DFT results

* stannite CdCu2GeSe4, Sr_Cd, 1 in 4: r²SCAN computed gap between filled and empty levels 0.186 eV
* triclinic FeZnPO5 (P-1, triclinic), Fe_Zn×, 32-atom cell: HISS computed gap between filled and empty levels 3.042 eV, net spin moment of the cell 4 μB, largest spin moment on one atom 4.173 μB
* trigonal ordered Cd0.625Zn0.375Se (P3m1, trigonal), Zn_i×, 48-atom cell: TASK computed gap between filled and empty levels 0.986 eV
* rutile SnO2 (P42/mnm, tetragonal), As_O, 6.25% As: PBEsol+SOC computed gap between filled and empty levels 0.000 eV